compound	symmetry	case	method	remark	result	experiment
rhombohedral Na2MgHgF6	R3, rhombohedral	-	PBEsol	-	electron effective mass m* 0.63 mₑ	-
NaSiH	P21/m	-	r²SCAN	-	calculated VBM–CBM gap 0.6 eV	-
hexagonal SrZnSi	P6_3/mmc, hexagonal	-	PET-OMat-S (machine-learned potential)	-	lowest optical-branch frequency at the BZ center (negative for an imaginary mode) 84.14 1/cm	-
orthorhombic MgCd4SSe4	Imm2, orthorhombic	-	PET-OMAD-S (machine-learned potential)	-	lowest optical-branch frequency at the BZ center (negative for an imaginary mode) 34.20 1/cm; direction-averaged lattice contribution to the thermal conductivity at 300 K 5.032 W/mK; average lattice thermal conductivity of the isotopically pure crystal at 300 K 5.112 W/mK	-
VAl	Cmcm	-	PBEsol	-	electronic DOS in a window of about ±0.2 eV centered on the Fermi energy 0.673 states/eV per atom; ⟨v_F⟩ 3.033 10⁵ m/s; energy difference ΔE with respect to the Cmmm phase 98.44 meV/atom	-
hexagonal ScHBrI	P6_3mc, hexagonal	-	r²SCAN+D3(BJ)	without LO-TO splitting	highest optical phonon frequency at Γ 928 1/cm	-
hexagonal LaCdSi	P6_3/mmc, hexagonal	-	PET-OMat-S (machine-learned potential)	-	formation energy per atom -0.5 eV atom⁻¹	-
cubic MoNb	Fd-3m, cubic	using the TaNb cell parameters	LAK	-	electronic DOS in a window of about ±0.2 eV centered on the Fermi energy 0.887 states/eV per atom	-
monoclinic Sc2S3	C2/m, monoclinic	-2.25% uniaxial deformation along [010]	PBEsol	-	lowest optical-branch frequency at the BZ center (negative for an imaginary mode) 81.97 1/cm	-
arsenopyrite FeAsS	-	-	r²SCAN	-	calculated E_g^dir 0.977 eV	band gap = 0.78 eV
Y6AlGaSe4	C2/m	-	LAK	doubtful: it includes the strain energy of another functional's geometry	ΔE_mix vs. Immm Y3GaSe2 and Immm Y3AlSe2 1.081 meV/atom	-
tetragonal WNb2Mo5	I4/mmm, tetragonal	-	PET-OMAD-S (machine-learned potential)	-	bulk modulus B_0 238 GPa	-
tetragonal MgNiP	I4/mmm, tetragonal	-	PBEsol+DMFT	-	largest local d moment surviving at long times in the paramagnet 0.055 μ_B; largest instantaneous d-shell moment m_inst 0.935 μ_B; quasiparticle mass enhancement factor m*/m_b 1.169	-
cubic K2TiTeO6	Fm-3m, cubic	-	r²SCAN+D3(BJ)	-	cell volume per atom 12 Å³/atom	-
tetragonal MgLaAl2	P4/mmm, tetragonal	-	rev-vdW-DF2	doubtful	⟨v_F⟩ 5.137 10⁵ m/s	-
Co2In3	P-3m1	-	r²SCAN+SOC	-	electronic DOS in a window of about ±0.2 eV centered on the Fermi energy 0.590 states/eV per atom; largest single-site spin moment (m_max) 1.177 μ_B; maximum absolute site-resolved orbital moment m_orb 0.077 μ_B	-
monoclinic Rb2KTlI4	P2/m, monoclinic	-	PBEsol	-	lowest optical-branch frequency at the BZ center (negative for an imaginary mode) 20.96 1/cm	-
orthorhombic Fe2GaB2	Cmmm, orthorhombic	-	r²SCAN	-	D_calc 7.378 g/cm^3; mean nearest-neighbor separation 2.000 angstrom; unit-cell edge length a 2.913 angstrom; cell length b 10.88 angstrom; cell length c 2.883 angstrom; average distance from the Ga site to its 2 nearest neighbors 2.252 angstrom	-
monoclinic SrCaPt2Ga	C2, monoclinic	-	BEEF-vdW	-	cell volume per atom 23 Å³/atom	-
trigonal HfTiSn2C4	P3m1, trigonal	-	PBEsol	-	lowest optical-branch frequency at the BZ center (negative for an imaginary mode) 59.17 1/cm	-
K2CdTe2	Ibam	-	HSE06	-	calculated VBM–CBM gap 2.7 eV	-
tetragonal LaRh2B2O	I4/mmm, tetragonal	-	r²SCAN-L	-	cell volume per atom 13 Å³/atom	-
In3GaN2As2	Amm2	-	PET-OMAD-S (machine-learned potential)	-	lowest optical-branch frequency at the BZ center (negative for an imaginary mode) 47.79 1/cm	-
tetragonal Mo3W2Ru	P4/mmm, tetragonal	-	SOGGA11	-	electronic DOS in a window of about ±0.2 eV centered on the Fermi energy 0.984 states/eV per atom	-
orthorhombic Cd2Hg2S3Se	Amm2, orthorhombic	-	r²SCAN	-	formation energy per atom -0.5 eV atom⁻¹	-
tetragonal Mn3NiAs	P-4m2, tetragonal	-	r²SCAN	-	electronic DOS in a window of about ±0.4 eV centered on the Fermi energy 0.499 states/eV per atom; highest phonon frequency at q = 0 for the cell used in the calculation 292.3 1/cm; largest single-site spin moment (m_max) 3.983 μ_B	-
tetragonal CuHg2GaS4	I-4, tetragonal	-	revTPSS	doubtful: it includes the strain energy of another functional's geometry	formation energy per atom -0.3 eV atom⁻¹	-
rhombohedral SiGe	R3, rhombohedral	at a pressure of 2.5 GPa	r²SCAN	-	cell volume per atom 19 Å³/atom	-
rhombohedral In2O3	R-3, rhombohedral	+2.25% shear deformation between [11-20] and [1-100]	GW (G0W0@HSE06)	-	calculated VBM–CBM gap 3.0 eV	unstrained In2O3 (cubic, Ia-3): band gap = 2.8 eV (direct)
orthorhombic SrNiGeZn2	Cmcm, orthorhombic	-	MACE-MPA-0 (machine-learned potential)	-	lowest optical-branch frequency at the BZ center (negative for an imaginary mode) 52.45 1/cm	-
tetragonal Zr3GeO8	I-42m, tetragonal	+2.25% shear deformation between [001] and [110]	PET-OMat-S (machine-learned potential)	-	energy relative to the unstrained structure 0.502 meV/atom; τ_shear 0.620 GPa	-
monoclinic Ta2VCN2	Pm, monoclinic	-	HSE03+SOC	-	cell volume per atom 11 Å³/atom	-